Calculated properties

According to r2SCAN, SnZnBa in No. 194 (after r2SCAN structural relaxation) has a product ρλ of resistivity and mean free path (constant mean free path, along a) of 77.8 ×10⁻¹⁶ Ω m², a product ρλ of resistivity and mean free path (constant mean free path, along c) of 188 ×10⁻¹⁶ Ω m² and a product ρλ of resistivity and mean free path (constant mean free path, from the conductivity's mean over directions) of 96.7 ×10⁻¹⁶ Ω m².
According to transition-state theory on rev-vdW-DF2//r2SCAN+rVV10, 1,2,4-triazole adsorbed on clean (100)-oriented TiN surface (1.16 nm² supercell, gas pressure 10 Pa) (remark: not checked against measurements) has a log10 of the equilibrium fractional coverage by the intact molecule, ignoring reactions (250 °C) of -3.5.
At the PBEsol level, SrTiO$_3$ with the perovskite structure ((110) film at +1% biaxial strain, space group Cc, pseudocubic axes a ≤ b, single domain at 0 K and fixed strain) (remark: the same calculation in r2SCAN+rVV10 missed its lab check; a very soft mode makes the permittivity uncertain normal to the film; the cell is polar, so this may be a frozen ferroelectric's response; omits the quantum motion that keeps real SrTiO3 non-polar) shows a mean static permittivity of 237, a static permittivity normal to the film of 234, a static permittivity along a of 307, a static permittivity along b of 307 and a static permittivity along c of 96.7.
At the r2SCAN+rVV10 level, tetrakis(dimethylamido)hafnium adsorbed on a full inhibitor layer of ethanethiol (bound by EtSH + OH* → C2H5S* + H2O; 3.3 per nm²) on amorphous HfO2 with 6.7 OH per nm² (1.19 nm² cell) (remark: not checked against measurements; one patch of a glass that a learned potential made) shows a molecular adsorption energy (negative if bound) of -0.87 eV.
At the r2SCAN + transition-state theory with a kT/h prefactor level, an As dangling bond (backed by two Ga) near the interface of Al2O3 on As-terminated GaAs(001) (0.7 Å into the GaAs from interface 1, the upper As-terminated (001) face of GaAs against Al2O3, total charge 0, reaction: among the atoms of As• + H2O, a step that breaks O-H and forms As-H and Al-O) (remark: one path at one site in one model; a more direct path may be much lower; the reactants have a lower arrangement; not checked against measurements) shows a log10 of the zero-point-corrected forward rate per second (at 125 °C) of 10.5 and a log10 of the zero-point-corrected forward rate per second (at 400 °C) of 11.7.
According to CCSD(T)//ωB97X-D3(BJ), NCl⁻ formation by electron attachment to gas-phase NClBr with loss of a neutral bromine atom (remark: not checked against measurements) has a thermochemical threshold energy at 0 K of 0.74 eV.
According to PBE0-D3(BJ)//ωB97X-D3(BJ), the gas-phase dissociative ionization e⁻ + PdH(acac) → PdH⁺ + acac + 2 e⁻ (acac: acetylacetonato) (remark: not checked against measurements) has a thermochemical threshold energy at 0 K of 11.21 eV.
According to r2SCAN + Boltzmann transport, CsCl-type RhMg (remark: this method missed its lab check) has a phonon-limited resistivity at 295 K of 4.22 μΩ cm, a phonon-limited resistivity at 373 K of 5.43 μΩ cm and a phonon-limited resistivity at 673 K of 10.2 μΩ cm.
According to LAK on r2SCAN geometries, a Ga atom (bonded to 4 O at 1.81 to 1.88 Å) in non-crystalline In–Ga–Zn oxide with [In]:[Ga]:[Zn] = 1:2:1 (quenched structure 4, no defects) (remark: such values missed their lab check; a learned potential made the glass) has a quadrupole coupling C_Q of ⁷¹Ga of 12.2 MHz.
According to DD-RSH-CAM, the Co$_\text{i}$ defect in diamond cubic silicon in No. 227 (remark: a lower state may be missing; a less sure level; may be too deep; less sure for a partly filled d or f shell; this method missed its lab check) has a transition level above valence band (+1/0) of 1.08 eV and a transition level below conduction band (+1/0) of 0.01 eV. In experiments on Si (Fd-3m), the defect level above the valence band is 0.31 eV (for Co, donor, assigned to interstitial Co, site assignment unconfirmed).
At the HISS level, Co on Ge's site in diamond-cubic Ge in Fd-3m (net spin 1 μB at charge 0 and 2 μB at charge -1) (remark: may be a broken-symmetry spin state; depends on the cell's size; such values missed their lab check) shows a relaxation energy (charge 0, from the geometry of charge -1) of 0.04 eV, a Huang Rhys factor (charge 0, from the geometry of charge -1) of 3.4, an effective phonon energy (charge 0, along the 0/-1 configuration coordinate) of 12 meV, a relaxation energy (charge -1, from the geometry of charge 0) of 0.05 eV, a Huang Rhys factor (charge -1, from the geometry of charge 0) of 3.6 and an effective phonon energy (charge -1, along the 0/-1 configuration coordinate) of 14 meV.
According to transition-state theory on rev-vdW-DF2//r2SCAN+rVV10, the reaction [C6H5N]H* + AlMe3 → [C6H5N]AlMe2* + CH4 (AlMe3 = trimethylaluminium) at a full inhibitor layer of aniline (bound by aniline + OH* → C6H6N* + H2O; 4.5 per nm²) on amorphous Al$_2$O$_3$ surface bearing 7.2 OH groups per nm² (1.11 nm² supercell, gas pressure 10 Pa) (remark: not checked against measurements; one patch of a glass that a learned potential made; the slab has a lower form; with estimated vibrations) has a log10 of the net rate per site in s⁻¹, ignoring competing reactions (150 °C) of -24.8, a log10 of the net rate per site in s⁻¹, ignoring competing reactions (250 °C) of -20.7 and a log10 of the net rate per site in s⁻¹, ignoring competing reactions (350 °C) of -18.0.
According to RPBE-D3//r2SCAN+rVV10, benzotriazole adsorbed on dried amorphous SiO2, with strained, exposed Si and 1.4 free OH per nm² (coverage 0.69 per nm², intact) (remark: the same calculation in r2SCAN+rVV10 missed its lab check; one small patch, and a learned potential made the glass; the surface is metastable, as it has a lower form) has an adsorption energy (negative if bound) of -1.50 eV.
According to rev-vdW-DF2, the dissociation step cyclo[C(CH$_2$CH$_3$)(SiCl$_2$)CHCHCHCH]_ads → CpEt_ads + SiCl$_2$_ads on the NiSi$_2$(111) slab terminated by Si (remark: not checked against measurements) has a reaction energy (each species adsorbed separately) of 0.11 eV.
According to r2SCAN on r2SCAN+rVV10 geometries, the reaction Si-CH3 + NH3 → Si-NH2 + CH4 of one molecule with one Si-CH3 bond in porous carbon-doped oxide (SiCOH) with a methyl-to-silicon ratio of 2:3 (Si$_{27}$C$_{18}$O$_{45}$H$_{54}$ supercell) (attack on Si bonded to 3 O and 1 C, cleaving one typical 1.84 Å bond to C that carries 3 H and 1 Si, at 109°, 111° and 112° to that bond) (remark: not checked against measurements; the glass is a bond-switching model) has an energy of the molecule beside the bond before it reacts (relative to the free gas and the empty glass) of -0.24 eV.
At the LC-ωPBE level, a trivalent silicon defect (neighbors: 2 Ge + 1 O) near the interface of Si-lattice-matched strained Si$_{0.75}$Ge$_{0.25}$(001) with a HfO$_2$-on-SiO$_2$ dielectric (0.4 Å into the Si0.75Ge0.25 from interface 4, the lower (001) face of Si0.75Ge0.25 against SiO2, total charge 0, reaction: among the atoms of Si• + H2S, a step that breaks Hf-S and forms Si-S and Hf-H) (remark: one path at one site in one model; a more direct path may be much lower; not checked against measurements) shows a forward barrier of 0.91 eV and a reverse barrier of 0.31 eV.